Calculated properties

ZrSn2S6 (R-3) was studied in GW (G0W0@r²SCAN), where its calculated band gap equals 1.6 eV.